First-principles data

Calculations on the recoil ejection of SiF from the surface of H-terminated Si(110) (initially one H per surface Si) with 9.6 H atoms per nm² replaced by F (kick along the outward normal to the group SiF as a whole, which has 3 Si-Si bonds to the surface and whose Si lies 1.34 Å below the highest atom, 1.25 nm² cell at 0 K) with r2SCAN yield a mean length of its Si-Si bonds to the surface (before the kick) of 2.35 Å, a Si-F bond length within the group (before the kick) of 1.61 Å and a total Bader charge of the group (before the kick) of -0.04 e. With r2SCAN, we obtain for the recoil ejection of SiF from the surface of Si₀.₅Ge₀.₅(100)-(2×1) with one H on each dimer atom, then H replaced by F at 0.8 per nm² (kick along the outward normal to the group SiF as a whole, which has 2 Si-Si and 1 Si-Ge bonds to the surface and whose Si lies 1.57 Å below the highest atom, 1.22 nm² cell at 0 K) a mean length of its Si-Si bonds to the surface (before the kick) of 2.35 Å, a length of its Si-Ge bond to the surface (before the kick) of 2.46 Å, a Si-F bond length within the group (before the kick) of 1.62 Å and a total Bader charge of the group (before the kick) of -0.02 e.